Computed values

## LaMg(100) deposited on PrMg₂(100)
r2SCAN+rVV10 results
work of interfacial separation: 1.66 J m-2
shortest distance across the interface: 2.98 Å
contact potential difference Φ(LaMg) − Φ(PrMg₂): 0.12 eV

## C2/m Ni3Sn4(20-1) on Pmn21 WTe2(001)
r2SCAN+rVV10 results
work of interfacial separation: 0.65 J m-2
shortest distance across the interface: 2.56 Å
contact potential difference Φ(Ni₃Sn₄) − Φ(WTe₂): -0.22 eV

## I-42d MgSiAs2(110) on I-42d AgGaS2(110)
r2SCAN+rVV10 results
work of separation (WoS): 1.51 J m-2
minimum film–substrate interatomic distance: 2.19 Å
potential step due to the interface dipole: -0.31 eV

## Al₆Ge₅(101̄1) deposited on MgSiAs₂(100)
r2SCAN+rVV10 results
work of interfacial separation: 1.38 J m-2
shortest distance across the interface: 2.33 Å
interfacial dipole shift: 0.21 eV

## Pbca ZnAs(001) on C2/m Ca3V2O8(100)
r2SCAN+rVV10 results
work of interfacial separation: 0.90 J m-2
shortest distance across the interface: 2.04 Å
interfacial dipole shift: 1.34 eV

## Na(110) in contact with SiC(112̄0) (4H structure)
r2SCAN+rVV10 results
remark: this method failed its lab check
work of separation (WoS): 1.21 J m-2
work of adhesion (capped at twice the metal surface energy): 0.53 J m-2
contact angle θ: 0 degrees

## La₄O₄Se₃(100) deposited on SrAgP(101̄0)
r2SCAN+rVV10 results
work of interfacial separation: 0.62 J m-2
shortest distance across the interface: 2.20 Å
interfacial dipole shift: 0.01 eV

## Co₂FeAl(100) deposited on Cu₂ZnGeSe₄(001)
r2SCAN+rVV10 results
remark: this method failed a lab check: work of separation
work of interfacial separation: 2.16 J m-2

## Ag(111) deposited on TeO₂(101)
r2SCAN+rVV10 results
remark: this method failed a lab check: work of separation
work of interfacial separation: 0.61 J m-2

## R-3m CaCN2(01-12) on Fm-3m ZrO2(111)
r2SCAN+rVV10 results
work of interfacial separation: 0.95 J m-2
shortest distance across the interface: 2.22 Å
interfacial dipole shift: -1.21 eV

## Cmcm Pd3Te2(010) on Fm-3m Co2FeSi(100)
r2SCAN+rVV10 results
work of interfacial separation: 3.39 J m-2
shortest distance across the interface: 2.62 Å
contact potential difference Φ(Pd₃Te₂) − Φ(Co₂FeSi): 0.65 eV

## Pm-3m PbTiO3(110) on Pmc21 InGaN2(100) [wurtzite (11-20)]
r2SCAN+rVV10 results
work of interfacial separation: 1.60 J m-2
shortest distance across the interface: 1.88 Å
interfacial dipole shift: -1.58 eV

## cubic La(100) deposited on SrZnF₄(001)
r2SCAN+rVV10 results
remark: this method failed a lab check: work of separation
work of interfacial separation: 1.99 J m-2

## TiC(100) deposited on NiMnSb(100)
r2SCAN+rVV10 results
work of interfacial separation: 2.76 J m-2
shortest distance across the interface: 1.86 Å
contact potential difference Φ(TiC) − Φ(NiMnSb): 0.72 eV

## BaAg₅(112̄1) deposited on ZnPdF₆(011̄2)
r2SCAN+rVV10 results
remark: this method failed a lab check: work of separation
work of interfacial separation: 2.94 J m-2

## YVO₄(100) deposited on hexagonal CdSe(101̄0)
r2SCAN+rVV10 results
work of interfacial separation: 0.32 J m-2
shortest distance across the interface: 2.40 Å
interfacial dipole shift: -0.63 eV

## InBO₃(101̄1) deposited on HfO₂(010) (Pbca)
r2SCAN+rVV10 results
work of interfacial separation: 2.04 J m-2
shortest distance across the interface: 2.07 Å
interfacial dipole shift: -0.63 eV

## Na(110) in contact with Ti-terminated Ti₅Si₃(101̄1) (Mn5Si3 type)
r2SCAN+rVV10 results
work of separation (WoS): 1.15 J m-2
work of adhesion (capped at twice the metal surface energy): 0.53 J m-2
contact angle θ: 0 degrees
metal–substrate distance: 2.17 Å

## Zr₂Ni(101) deposited on Pd₅B₂(100)
r2SCAN+rVV10 results
work of interfacial separation: 4.22 J m-2
shortest distance across the interface: 2.44 Å
contact potential difference Φ(Zr₂Ni) − Φ(Pd₅B₂): -1.28 eV

## V(110) in contact with NbO(110) (niobium monoxide type)
r2SCAN+rVV10 results
work of separation (WoS): 4.13 J m-2
work of adhesion (capped at twice the metal surface energy): 4.13 J m-2
contact angle θ: 66 degrees
metal–substrate distance: 1.51 Å

## Cu₂CdGeTe₄(001) deposited on HfS₃(001)
r2SCAN+rVV10 results
work of interfacial separation: 0.29 J m-2
shortest distance across the interface: 2.34 Å
interfacial dipole shift: -0.18 eV

## Os(0001) on Ta3N5(011) (pseudobrookite structure)
r2SCAN+rVV10 results
remark: this method failed its lab check
work of separation (WoS): 1.94 J m-2
work of adhesion (capped at twice the metal surface energy): 1.94 J m-2
contact angle θ: 118 degrees

## Ni₃Sn₄(001) deposited on TbTe(100)
r2SCAN+rVV10 results
work of interfacial separation: 1.42 J m-2
shortest distance across the interface: 2.62 Å
contact potential difference Φ(Ni₃Sn₄) − Φ(TbTe): 1.08 eV

## CoAsS(010) deposited on SrTiO₃(100)
r2SCAN+rVV10 results
work of interfacial separation: 0.81 J m-2
shortest distance across the interface: 2.63 Å
interfacial dipole shift: -0.49 eV